Simulation summary

* the product complex of the gas-phase ligand exchange SiH2Cl2 + Al(N(CH3)2)3 → SiHCl2N(CH3)2 + AlH(N(CH3)2)2, singlet: ωB97X-D3(BJ) Si–H separation for the bond that undergoes scission in the reaction 3.65 Å, silicon-hydrogen bond order from Mayer analysis for the bond that the reaction breaks 0.00, Al–N separation for the bond that undergoes scission in the reaction 1.98 Å, aluminum-nitrogen bond order from Mayer analysis for the bond that the reaction breaks 0.59, Si-N bond distance (bond that forms during the reaction) 1.84 Å, Mayer bond order for the silicon–nitrogen bond established in the course of the reaction 0.84
* ZnInGaO4 (R3m), B on Zn's site: DD-RSH-CAM + a hydrogenic model with r2SCAN's band mass (remark: the host's gap may be too wide; this method missed its lab check) ε(0/+) − Ev 4.44 eV, Ec − ε(0/+) 0.03 eV
* tricarbonyl(2,3-dimethylbutadiene)ruthenium adsorbed on bare Ru(0001), non-dissociative adsorption, θ = 0.99 nm⁻²: vdW-DF2 (remark: at best metastable, as a reacted form is lower in r2SCAN+rVV10) min. d(C–Ru), adsorbate C to surface Ru 2.06 Å
* N_O in amorphous In-Ga-Zn-O (In:Ga:Zn = 1:2:1), original O-site coordination: Ga, Zn and In at 1.85, 1.94 and 2.27 Å, respectively: r2SCAN (remark: a learned potential made the glass; not checked against measurements, and a related check on crystals missed; a single hole may be bound too weakly; one site in one model) Ec − ε(0/+) 1.42 eV, Ec − ε(−/0) 0.29 eV, ε(0/+) − Ev 0.21 eV, ε(−/0) − Ev 1.35 eV
* otherwise H-covered Si(110), band of the Si-B stretch of BH2 bonded to Si (mixed with the motion of the slab's own bonds; one mode per cell) at the reacting site after the step BH3(g) → BH2* + H* (at two bonded surface atoms (bare Si and bare Si)), 1.3 nm² cell: r2SCAN+rVV10 (remark: the product may have lower forms) average bond length for the stretching mode 1.964 Å, bond-parallel Cartesian force constant k∥ between the two bonded atoms 12.5 eV/Å², proportion of the band due to the named motion 74 %
* addition channel of the gas-phase MoO2Cl2 + CH4 reaction leading to Mo(CH3O)(OH)Cl2: ωB97X-D3(BJ) q_Hirshfeld(Mo) in the first reactant 0.89 e, separation between the H and C atoms of the second reactant's reacting bond 1.10 Å, H–C Mayer bond order in the second reactant (reacting bond) 1.00
* beta-silicon nitride (P63/m, No. 176), Cr at the Si position (Cr_Si), charge -2, spin 2, about Cs symmetry, nucleus: N with 2 Si at 1.65 to 1.66 Å and 1 Cr at 1.94 Å, 1.94 Å from the atom with the most spin: r2SCAN on HSE06 geometries ∫(ρ↑ − ρ↓) dV over the atom's Voronoi cell 0.039 electrons
* hydroxylated monoclinic HfO2(-111) surface with terminal and bridging OH densities of 2.3 and 2.3 nm⁻², respectively, reaction O-Hf(C5H5)(NMe2)2* + O3 → O-Hf(C5H5)(NMe2)(NMeCH2-OOOH)* (oxidant's insertion; following O-H* + HfCp(NMe2)3 → O-Hf(C5H5)(NMe2)2* + HNMe2; the grafted Hf is bonded to two O of the surface), in-plane supercell area 1.31 nm²: RPBE//r2SCAN+rVV10 (remark: not checked against measurements) energy change on going from the separated reactants to the product -1.36 eV, reaction energy at the most stable site found, from separated reactants to product -1.12 eV
* gaseous PCl4, name: phosphorus tetrachloride: ωB97M-V without VV10//ωB97X-D3(BJ) molecular dipole moment 0.59 D
* an isolated pair of neutral Al and Pd atoms, lowest electronic state found: scalar-relativistic r2SCAN energy difference ΔE between the second-lowest and lowest electronic configurations found at a separation of 0.3 Å 0.83 eV, energy difference ΔE between the second-lowest and lowest electronic configurations found at a separation of 0.35 Å 0.30 eV, energy difference ΔE between the second-lowest and lowest electronic configurations found at a separation of 0.4 Å 0.95 eV, energy difference ΔE between the second-lowest and lowest electronic configurations found at a separation of 0.6 Å 0.72 eV, energy difference ΔE between the second-lowest and lowest electronic configurations found at a separation of 0.7 Å 0.08 eV, energy difference ΔE between the second-lowest and lowest electronic configurations found at a separation of 1 Å 0.05 eV
* nickel monosilicide (NiSi) (Pnma, No. 62), Cu diffusing by the vacancy mechanism, replacing silicon, paired with a vacancy on the Si sublattice, b shortest and c longest axis, rich limits from elemental solids or vacancy formation energy falling to zero, secondary compounds ignored: r2SCAN (remark: this method missed its lab check; diffusion in real samples may be far faster) activation energy of diffusion with equilibrium vacancies, Ni-rich 1.96 eV, activation energy of diffusion with equilibrium vacancies, Si-rich 2.90 eV
* dried amorphous SiO2, with strained, exposed Si and 1.4 free OH per nm², B atom (in BF2; bonded to 2 F, and to O of the surface) of reacted BF3 (split into BF2 (on O) and F (on Si)), coverage 0.69 per nm²: r2SCAN ΔSCF on r2SCAN+rVV10 geometries (remark: not checked against measurements; one small patch, and a learned potential made the glass; the surface is metastable, as it has a lower form; other products may be lower) B 1s binding energy shift relative to B bonded to 3 F in gas-phase BF3 -1.95 eV, B 1s XPS shift due to initial-state effects, relative to B with 3 bonded F neighbors in BF3 vapor -0.28 eV, screening term in ΔEB(B 1s) relative to B bound to 3 F in BF3(g) -1.67 eV
* ion-pair production in the gas phase (e + CoClBr2 → CoClBr⁺ + Br⁻ + e): B2GP-PLYP-D3(BJ)//ωB97X-D3(BJ) (remark: not checked against measurements) Eth (thermochemical, 0 K) 8.70 eV
* wurtzite gallium nitride, Si at the N position (Si_N), net magnetization 1 μB (q = 0), 0 μB (q = -1): DD-r2SCAN (remark: such values missed their lab check) photon energy of vertical emission on electron capture at charge 0, if radiative 1.13 eV, optical ionization energy (vertical) for electron detrapping from charge -1 2.22 eV, vertical optical emission energy, defect to valence band, charge -1 before capture 1.47 eV, vertical optical transition energy for hole ionization at q = 0 2.56 eV
* gaseous InMe3(C2H4), name: (ethylene)trimethylindium: ωB97M-V without VV10//ωB97X-D3(BJ) (remark: not checked against measurements) mean static electronic polarizability ⟨α⟩ 15.6 Å³
* gas-phase reaction AlH2(vinyl) → AlH + C2H4: transition-state theory on ωB97M(2)//ωB97M-V (remark: not checked against measurements) base-10 logarithm of the high-pressure limiting rate constant (in s⁻¹) at 200 °C -18.7, base-10 logarithm of the high-pressure limiting rate constant (in s⁻¹) at 300 °C -13.1, base-10 logarithm of the high-pressure limiting rate constant (in s⁻¹) at 400 °C -9.2
* MoSi2 (I4/mmm), F on Si's site: PBEsol (remark: not checked against measurements) formation energy relative to the most stable F site in the extreme Mo-rich limit, where a native defect has zero formation energy 0.00 eV, formation energy relative to the most stable F site in the extreme Si-rich limit, where a native defect has zero formation energy 3.62 eV, formation energy relative to the most stable F site, at the midpoint of the chemical potential range 0.00 eV
* bare W(110) surface, tricarbonyl(trimethylenemethane)ruthenium adsorbed on a full inhibitor layer of acetic acid (bound by AcOH → C2H3O2* + ½ H2; 7.4 per nm²), 10 Pa gas pressure, 1.48 nm² cell: transition-state theory on optB88-vdW//r2SCAN+rVV10 (remark: not checked against measurements; with estimated vibrations) log10 of the equilibrium site occupancy (fraction of sites) by the intact molecule at 250 °C, neglecting reactions -9.9
* 4H-SiC (P63mc), Nb on C's site, 4H polytype, quasi-cubic (k) C site, charge +2, 1 unpaired electron, Nb relaxed off the site: PBEsol (remark: from a small supercell, whose images affect the defect strongly) minimum niobium–carbon separation within the combined coordination environment of Nb and its starting site 2.28 Å, longitudinal spring constant between niobium and its nearest carbon atom among the neighbors of its relaxed and initial positions 8.6 eV/Å², distance r(Nb–Si) to the 2 nearest Si atoms adjacent to Nb or to its site before relaxation 2.34 Å, Nb–Si stretching force constant for the 2 nearest Si atoms among the neighbors of Nb and of its initial site 14.9 eV/Å², d(Nb–Si) for the 3rd closest Si neighboring Nb or its starting site 2.34 Å, stretching constant k(Nb–Si) for the 3rd nearest Si among atoms neighboring Nb or its starting site 12.0 eV/Å²
* In-Ga-O in the amorphous phase (In:Ga at. ratio 1:5), H atom (neighbours Ga at 1.75 Å (which has 3 O); nearest O at 2.58 and 2.80 Å; H at 0.936 Å) at an O vacancy holding two H (charge +1; as H2; the missing O was bonded to 1 In and 2 Ga; nearest metals Ga at 1.9 Å, Ga at 2.2 Å, In at 2.4 Å, Ga at 3.3 Å and Ga at 3.6 Å): HSE06 on r2SCAN geometries (remark: a learned potential made the glass; this form is never the stable one in HSE06) atomic s spin population ρs in the PAW sphere 0.047 electrons
* Co at the Σ13 (431)[-111] symmetric tilt grain boundary in fcc Cu, substituting for Cu 1.3 Å from the boundary plane, one solute atom per 0.98 nm²: r2SCAN (remark: this method missed its lab check) solute segregation energy, referenced to a substitutional site in bulk Cu (negative values favour segregation) 0.03 eV
* Mo (Im-3m), free-standing 0.46 nm thick (111) film, 5 atomic layers, 300 K, current along [1-21]: PBEsol on rescaled r2SCAN geometries (remark: not checked against measurements; very sensitive to the Fermi level) ballistic conductance per width G/W at -0.2 eV relative to the Fermi level 4.32 G₀/nm, ballistic conductance per width G/W at -0.1 eV relative to the Fermi level 5.03 G₀/nm, ballistic conductance per width G/W at +0.1 eV relative to the Fermi level 0.953 G₀/nm, ballistic conductance per width G/W at +0.2 eV relative to the Fermi level 1.20 G₀/nm
* cation-codoped polar orthorhombic Hf0.5Zr0.5O2 containing La (12.5% of cation sites) and Nb (12.5% of cation sites), zero pressure, one Hf12Zr12La4Nb4O64 SQS: PBEsol (remark: linear only in small fields) orientationally averaged static dielectric constant, clamped cell 35.8, ε11^S (static, a = long axis) 25.2, static relative permittivity εr along the b axis at constant strain 33.5, ε33^S (static, polar axis c) 48.5
* fluorinated β-Ga2O3 (010) surface with an F coverage of 11.6 nm⁻², reaction Ga* + 3 F* + Ga(NMe2)3(g) → Ga vacancy + GaF2(NMe2)(g) + GaF(NMe2)2(g) at a top Ga atom (originally bonded to 3 F and 2 O), 1.37 nm² slab cell: r2SCAN+rVV10 (remark: this method missed its lab check on which materials etch; the surface is metastable, as it has a lower form) overall ΔE per removed atom 4.47 eV
* homogeneous gas-phase ligand metathesis ScBr3 + SiH3N(CH3)2 → Sc(N(CH3)2)Br2 + SiH3Br: ωB97M-V//ωB97X-D3(BJ) (remark: not checked against measurements) ΔrH(298 K) 39.1 kJ/mol, ΔG_rxn (100 °C, 1 bar) 41.2 kJ/mol, ΔG_rxn (200 °C, 1 bar) 41.8 kJ/mol, ΔG_rxn (300 °C, 1 bar) 42.5 kJ/mol, ΔG_rxn (400 °C, 1 bar) 43.2 kJ/mol
* gaseous Sn(NEt2)2: PBE0-D3(BJ) dipole moment μ 0.52 D, HOMO level -5.64 eV, theoretical E_gap (HOMO-LUMO) 4.21 eV, zero point energy 727.8 kJ/mol, standard molar entropy at 298 K 529 J/(mol K), strongest infrared absorption peak, harmonic wavenumber 3122 cm⁻¹
* cobalt aluminide (CoAl) (Pm-3m, No. 221), freestanding 1.2 nm (110) film, 6 layers of atoms, upper face decorated with ordered nitrogen adatoms (8.9 nm⁻²), J ∥ [1-10], T = 300 K: PBEsol (remark: not checked against measurements; the adsorbed layer is unstable against desorbing as molecules) ballistic electrical conductance per unit transverse length 4.43 G₀/nm, ballistic conductance normalised to cross-sectional area 0.287 ×10¹⁵ S/m², ballistic conductance per unit area relative to bulk 0.657, ratio of electrical conductivity to that of the bulk for a common constant relaxation time 0.382, ballistic conductance normalised by that of the bare film for the same transport direction 0.678
* gaseous VBr4⁻, triplet, anion of: vanadium tetrabromide: ωB97X-D3(BJ) ZPVE 0.097 eV, lowest vibrational frequency in the harmonic approximation 55 cm⁻¹, highest harmonic vibrational frequency 338 cm⁻¹
* 2H-aluminum nitride, vacancy-mediated P diffusion on the N sublattice, path: the lowest for long-range travel within one plane, charge +1: DD-r2SCAN (remark: a rival form or path lies close; not checked against measurements) lowest eigenvalue of the saddle-point elastic dipole tensor relative to the orientation-averaged ground state (positive for lattice expansion) -1.9 eV, intermediate principal component of the activation elastic dipole, saddle point minus orientation-averaged ground state (positive if it expands the crystal) 1.5 eV, ΔP_max, largest principal elastic dipole of the transition state after subtracting the orientation-averaged ground-state dipole (positive for dilatation of the crystal) 19.3 eV
* Zr9Ni11 (I4/m), r2SCAN structure: PBEsol G/A (ballistic) across (001) 0.292 ×10¹⁵ S/m², G/A (ballistic) across (100) 0.318 ×10¹⁵ S/m², G/A (ballistic) across (110) 0.318 ×10¹⁵ S/m², G/A (ballistic) across (101) 0.300 ×10¹⁵ S/m², G/A (ballistic) across (111) 0.303 ×10¹⁵ S/m²
* O vacancy filled by one H in amorphous In-Ga-Zn oxide, In:Ga:Zn atomic ratio 4:2:3, averaged over sites, EF = CBM, ½O2 and ½H2 references: r2SCAN (remark: a learned potential made the glass; not checked against measurements; some of its traps are shallow in r2SCAN, and may ionise in a larger cell) formation energy in charge state -1 5.03 eV
* CH2 on N-terminated ε-TaN(10-11): r2SCAN+rVV10//rev-vdW-DF2 (remark: the same calculation in rev-vdW-DF2 missed its lab check) energy of formation from CH4(g) and H2(g) 0.02 eV